Simulation summary

hexagonal GaTe, Be-for-Ga substitution, doped with 6.25% beryllium by rVV10 -> density of electronic states g(E) within roughly 0.4 eV on either side of the Fermi level 0.106 states/eV per atom
Al6AgCa [#123], neutral Ag-on-Ca antisite defect, 32-site supercell by PBEsol -> density of electronic states g(E) within roughly 0.4 eV on either side of the Fermi level 0.313 states/eV per atom
RuIr2Cu2Al4 [C2], Co substituting for Ru, 1 in 4 by LDA -> density of electronic states g(E) within roughly 0.4 eV on either side of the Fermi level 0.681 states/eV per atom, net spin magnetisation per cell 0.008 Bohr magnetons, maximum local spin moment 0.004 Bohr magnetons
SnNbS2Se2 [#164], neutral vacancy on the Se sublattice, 24-site supercell by HSE12s -> density of electronic states g(E) within roughly 0.4 eV on either side of the Fermi level 0.143 states/eV per atom